Calculated properties

Pt2Si (space group P-62m, hexagonal) / r2SCAN / theoretical density 15.90 g/cm^3 / average nearest-neighbor distance 2.410 Å / a-axis length 6.475 Å / c 3.610 Å / avg. 1NN shell distance (Pt site) 2.764 Å [expt.: density = 16.271 g/cm³ (β, Fe2P type, X-ray density), a = 6.44, c = 3.573 Å (Fe2P type)]